HSE06 run on InAlSTe (space group Pm), -1% biaxial strain in the (001) plane finished: computed direct gap E_g,dir = 1.968 eV
PBEsol run on Cs₂ScCl₅ (space group P4/mmm) finished: computed direct gap E_g,dir = 3.565 eV